Within r2SCAN+rVV10 on rescaled rev-vdW-DF2 geometries, interstitial oxygen just below the Co/Si-terminated (100) surface of CoSi (areal oxygen concentration 1.3 nm⁻², lowest-energy configuration with the atom in the first 2.15 Å below the surface) (remark: the same calculation in rev-vdW-DF2 missed its lab check on pure metals; the slab may have a lower magnetic state) is found to have a relative energy vs. surface O of 2.94 eV.

subsurface O interstitial at the Si-terminated (112) surface of tetragonal WSi₂ (8 O adatoms per cell (9.7 nm⁻²), the most weakly bound one moved to its preferred site between 2.15 and 4.3 Å deep while the rest remain adsorbed) was studied in rev-vdW-DF2 (remark: this method missed its lab check on pure metals; the layer reconstructs the surface, and other reconstructions may be lower), where its relative energy vs. surface O equals 4.12 eV.

Within rev-vdW-DF2, subsurface interstitial O under the Si-terminated C54-TiSi2(111) surface (axes a < b < c, the most weakly bound atom of an adsorbed layer of 4.4 O atoms/nm² (3 per cell), with the others left on the surface, most stable site up to 2.15 Å deep) (remark: this method missed its lab check on pure metals; the clean surface is partly reconstructed; metastable, as a structure with a displaced host atom lies lower) is found to have a relative energy vs. surface O of 1.30 eV.

Within r2SCAN+rVV10 on rescaled rev-vdW-DF2 geometries, subsurface interstitial O under the Ni/Si-terminated NiSi(111) surface (axes b < a < c, the most weakly bound atom of an adsorbed layer of 5.2 O atoms/nm² (4 per cell), with the others left on the surface, most stable site up to 2.15 Å deep) (remark: the same calculation in rev-vdW-DF2 missed its lab check on pure metals; the layer reconstructs the surface, and other reconstructions may be lower) is found to have a relative energy vs. surface O of 1.75 eV.

Within RPBE on rescaled rev-vdW-DF2 geometries, subsurface oxygen occupying an interstitial position in Si-terminated NbSi₂(101̄2) (weakest-bound O at 4.9 atoms/nm² (5/cell), most stable subsurface site at depth ≤ 2.15 Å, others still adsorbed) (remark: the same calculation in rev-vdW-DF2 missed its lab check on pure metals) is found to have a relative energy vs. surface O of 1.77 eV.

Within r2SCAN+rVV10 on rescaled rev-vdW-DF2 geometries, interstitial oxygen just below the rhodium (100) surface (6 O adatoms per cell (10.4 nm⁻²), the most weakly bound one moved to its preferred site between 2.15 and 4.3 Å deep while the rest remain adsorbed) (remark: the same calculation in rev-vdW-DF2 missed its lab check on pure metals; the layer reconstructs the surface, and other reconstructions may be lower) is found to have a relative energy vs. surface O of 2.03 eV.

subsurface interstitial O under the Al-terminated Al3Ta(110) surface (the most weakly bound atom of an adsorbed layer of 4.3 O atoms/nm² (3 per cell), with the others left on the surface, most stable site up to 2.15 Å deep) was studied in rev-vdW-DF2 (remark: this method missed its lab check on pure metals), where its relative energy vs. surface O equals 1.88 eV.

subsurface interstitial O under the Al/Co-terminated CoAl(110) surface (the most weakly bound atom of an adsorbed layer of 10.3 O atoms/nm² (7 per cell), with the others left on the surface, most stable site up to 2.15 Å deep) was studied in BEEF-vdW on rescaled rev-vdW-DF2 geometries (remark: the same calculation in rev-vdW-DF2 missed its lab check on pure metals; metastable, as a structure with another adatom moved lies lower; reference state: magnetic, but relaxed without spin), where its relative energy vs. surface O equals 1.41 eV.

Within rev-vdW-DF2, subsurface oxygen occupying an interstitial position in Si-terminated CoSi₂(111) (2 O adatoms per cell (4.0 nm⁻²), the most weakly bound one moved to its preferred site between 2.58 and 5.16 Å deep while the rest remain adsorbed) (remark: this method missed its lab check on pure metals; the thin clean slab is slightly more stable with its upper planes slid; a whole plane shifted sideways, so it may depend on the slab's size) is found to have a relative energy vs. surface O of 1.40 eV.

Within rev-vdW-DF2, subsurface interstitial O under the Ru(0001) surface (the most weakly bound atom of an adsorbed layer of 5.2 O atoms/nm² (3 per cell), with the others left on the surface, most stable site 2.15 to 4.3 Å deep) (remark: this method missed its lab check on pure metals) is found to have a relative energy vs. surface O of 3.77 eV.

Within rev-vdW-DF2, subsurface interstitial O under the Al-terminated Al3Ti(110) surface (the most weakly bound atom of an adsorbed layer of 10.0 O atoms/nm² (7 per cell), with the others left on the surface, most stable site up to 2.15 Å deep) (remark: this method missed its lab check on pure metals; the layer reconstructs the surface, and other reconstructions may be lower; metastable, as a structure with another adatom moved lies lower; reference state: metastable, as a structure with one of the layer's atoms under the surface lies lower) is found to have a relative energy vs. surface O of 0.10 eV.

atomic oxygen occupying a subsurface interstice of the stepped Ir(211) facet (weakest-bound O at 9.6 atoms/nm² (7/cell), most stable subsurface site at depth ≤ 2.15 Å, others still adsorbed) was studied in rev-vdW-DF2 (remark: this method missed its lab check on pure metals; metastable, as a structure with another adatom moved lies lower), where its relative energy vs. surface O equals 1.80 eV.

subsurface oxygen occupying an interstitial position in Si-terminated TaSi₂(101̄2) (5 O adatoms per cell (4.9 nm⁻²), the most weakly bound one moved to its preferred site between 2.15 and 4.3 Å deep while the rest remain adsorbed) was studied in rev-vdW-DF2 (remark: this method missed its lab check on pure metals), where its relative energy vs. surface O equals 3.02 eV.

Within rev-vdW-DF2, subsurface interstitial O under the Al-terminated θ-CuAl2(001) surface (the most weakly bound atom of an adsorbed layer of 9.6 O atoms/nm² (7 per cell), with the others left on the surface, most stable site up to 2.15 Å deep) (remark: this method missed its lab check on pure metals; the layer reconstructs the surface, and other reconstructions may be lower; a host atom moved far off its site) is found to have a relative energy vs. surface O of -0.02 eV.

Within RPBE on rescaled rev-vdW-DF2 geometries, interstitial oxygen just below the Al/Ir-terminated (110) surface of IrAl (weakest-bound O at 9.8 atoms/nm² (5/cell), most stable subsurface site at depth ≤ 2.15 Å, others still adsorbed) (remark: the same calculation in rev-vdW-DF2 missed its lab check on pure metals) is found to have a relative energy vs. surface O of 1.73 eV.

interstitial oxygen just below the copper (111) surface (3 O adatoms per cell (5.9 nm⁻²), the most weakly bound one moved to its preferred site between 2.15 and 4.3 Å deep while the rest remain adsorbed) was studied in RPBE on rescaled rev-vdW-DF2 geometries (remark: the same calculation in rev-vdW-DF2 missed its lab check on pure metals; metastable, as a structure with another adatom moved lies lower), where its relative energy vs. surface O equals 1.58 eV.

interstitial oxygen just below the Al/Rh-terminated (110) surface of RhAl (weakest-bound O at 5.3 atoms/nm² (4/cell), most stable subsurface site at depth ≤ 2.15 Å, others still adsorbed) was studied in RPBE on rescaled rev-vdW-DF2 geometries (remark: the same calculation in rev-vdW-DF2 missed its lab check on pure metals), where its relative energy vs. surface O equals 2.32 eV.

Within r2SCAN+rVV10 on rescaled rev-vdW-DF2 geometries, subsurface interstitial O under the Si-terminated NiSi2(111) surface (the most weakly bound atom of an adsorbed layer of 5.9 O atoms/nm² (3 per cell), with the others left on the surface, most stable site 2.58 to 5.16 Å deep) (remark: the same calculation in rev-vdW-DF2 missed its lab check on pure metals; the layer reconstructs the surface, and other reconstructions may be lower; reference state: metastable, as a structure with a displaced host atom lies lower) is found to have a relative energy vs. surface O of 1.98 eV.

Within r2SCAN+rVV10 on rescaled rev-vdW-DF2 geometries, subsurface interstitial O under the Al-terminated γ-TiAl(110) surface (indices of the four-atom cell, the most weakly bound atom of an adsorbed layer of 4.4 O atoms/nm² (3 per cell), with the others left on the surface, most stable site up to 2.15 Å deep) (remark: the same calculation in rev-vdW-DF2 missed its lab check on pure metals; the slab may have a lower magnetic state) is found to have a relative energy vs. surface O of 0.65 eV.

Within r2SCAN+rVV10 on rescaled rev-vdW-DF2 geometries, subsurface oxygen occupying an interstitial position in Si-terminated PtSi(011) (axes b < a < c, the most weakly bound atom of an adsorbed layer of 10.1 O atoms/nm² (8 per cell), with the others left on the surface, most stable site up to 2.37 Å deep) (remark: the same calculation in rev-vdW-DF2 missed its lab check on pure metals; a host atom moved far off its site; metastable, as a structure with a displaced host atom lies over 1 eV lower; reference state: metastable, as a structure with a displaced host atom lies over 1 eV lower) is found to have a relative energy vs. surface O of -0.41 eV.

interstitial oxygen just below the Al/Sc-terminated (111) surface of Al₃Sc (9 O adatoms per cell (10.3 nm⁻²), the most weakly bound one moved to its preferred site between 2.15 and 4.3 Å deep while the rest remain adsorbed) was studied in BEEF-vdW on rescaled rev-vdW-DF2 geometries (remark: the same calculation in rev-vdW-DF2 missed its lab check on pure metals; the layer reconstructs the surface, and other reconstructions may be lower), where its relative energy vs. surface O equals 1.39 eV.